Formula, Space group, Case, Method, Remark, Result
monoclinic O₂Zr, P2₁/c, "Ga at the Zr position (Ga_Zr), charge -1, atom: Zr with 7 O at 2.06 to 2.30 Å, 3.5 Å from the defect", HSE06 ΔSCF on r2SCAN geometries, "such values missed their lab check, which had only other elements", core-level Zr 3d binding-energy shift (relative to the perfect crystal) -0.37 eV
wurtzite GaN, -, "F at an interstitial site (Fᵢ), charge 0, spin 1/2, about Cs symmetry, nucleus: N with 4 Ga at 1.93 to 1.97 Å, 2.72 Å from the atom with the most spin", r2SCAN on HSE06 geometries, this charge is never the stable one; in a test radical the isotropic part was over 25% off the all-electron value, isotropic ¹⁴N hyperfine coupling a 16.6 MHz; axial ¹⁴N hyperfine coupling b (A∥ = a + 2b) 4.70 MHz
one Sr atom on free-standing graphene with a divacancy whose 4 rim atoms are each terminated by one H, -, -, rev-vdW-DF2 on r2SCAN+rVV10 geometries, the same calculation in r2SCAN+rVV10 missed its lab check, "binding energy (at its deepest site, against the free atom, positive if bound) 1.25 eV; energy relative to the free atom (at the transition state for passing through) 2.04 eV; energy relative to an adatom on the pristine sheet (at its deepest site) -0.32 eV; energy relative to an adatom on the pristine sheet (at the transition state for passing through) 2.97 eV"
c-BP, -, "As at the P position (As_P), charge-neutral", hybrid DFT (HSE06), -, distance from As to B (the 4 nearest B) 2.03 Å; stretching force constant between As and B (the 4 nearest B) 10.4 eV/Å²
vacant O site in amorphous In–Ga–Zn oxide (In:Ga:Zn = 1:4:1), -, "174-atom cell, configuration 2, Fermi energy at the conduction band edge, ½O₂ reference", hybrid DFT (HSE06), a learned potential made the glass; not checked against measurements, lowest formation energy plus long-range migration barrier (charge +2) 4.16 eV
"HNMe2 adsorbed on fluorinated monoclinic HfO2(-111), with 18.3 F per nm²", -, molecularly adsorbed at 0.76 per nm², RPBE-D3//r2SCAN+rVV10, "not checked against measurements; the surface is metastable, as it has a lower form; a bond of the surface opens", adsorption energy (negative if bound) -1.04 eV
Rh, Fm-3m, interstitial O, DFT (r2SCAN), not checked against measurements; may not be converged with the cell's size, formation energy relative to that of O's most stable site 0.00 eV
reaction N2H4* → 2 NH2* on Mo(110) precovered with 1.7 PhEt per nm², -, "1.75 nm² cell, PhEt: ethylbenzene", rev-vdW-DF2, this method missed its lab check on clean surfaces' barriers; the search may have missed a lower arrangement of the layer; any barrier to entering the layer is left out, energy of the transition state relative to the gas-phase reactant -0.99 eV